First-principles data

Mn3Fe2Pt (space group P3m1) | DFT (PBEsol) (remark: not the ground state; doubtful) | lowest optical-branch frequency at the BZ center (negative for an imaginary mode) 70.70 cm⁻¹
NbV5 (space group P-3m1), uniaxial strain ε = +1% along [0001] | LDA+SOC | density of states within about 0.2 eV of the Fermi energy 1.702 states/eV per atom
Mg4SiGe3P2As6 (space group P1), -1.5% uniaxial strain along [001] | DFT (PBEsol) | average volume per atom 23.5 Å³/atom
InGeTe2 (space group P4/mmm) | DFT (PBEsol) | calculated VBM–CBM gap 0.00 eV
VWB2 (space group Amm2) | TM | ΔE_f -0.74 eV atom⁻¹
RhGa2Al6 (space group P-62m) | hybrid DFT (HSE06) | average volume per atom 16.4 Å³/atom
ScGe3O6H3 (space group R3m) | B3LYP | calculated VBM–CBM gap 3.50 eV
MgLaIrGe2 (space group F222), F222 order | DFT (PBEsol) | density of states within about 0.4 eV of the Fermi energy 0.473 states/eV per atom | energy relative to the I-4m2 ordering 23.73 meV/atom
Sn2Si5C (space group I-4), ε_biax = +2.4% in the (001) plane | PBE0 | calculated direct band gap 1.335 eV
Ti3Fe2Pd (space group P4/mmm) | EAM (force field) (remark: without LO-TO splitting) | maximum zone-center phonon frequency (no LO-TO splitting) 264 cm⁻¹
PdCo2Sn4 (space group C2/m), under biaxial strain of +1.6% in the (100) plane, other dimensions fixed | MACE-MPA-0 (machine-learned potential) | ΔE vs. the undeformed cell 6.817 meV/atom | mean biaxial stress (tension positive) 3.458 GPa
W3MoMn8 (space group P3m1) | WC (remark: doubtful: it includes the strain energy of another functional's geometry) | ΔE_f -0.13 eV atom⁻¹
Cr3NbV2N6 (space group P3m1) | PET-OMat-S (machine-learned potential) | Voigt–Reuss–Hill shear modulus 110.6 GPa | polycrystalline Young's modulus (Hill) 291.6 GPa | C11 426.8 GPa | C12 189.7 GPa | C13 211.4 GPa | C33 341.1 GPa
KLiTeBr4Cl2 (space group C2) | DFT (PBEsol) | bulk modulus B_0 13 GPa
Cd3Zn8 (space group C2/m), in the Au3Zn8 lattice | HISS | calculated VBM–CBM gap 0.00 eV
Na2AgPS4 (space group I-4), in the Na2AgAsS4 lattice | DFT (r2SCAN) | calculated direct band gap 2.260 eV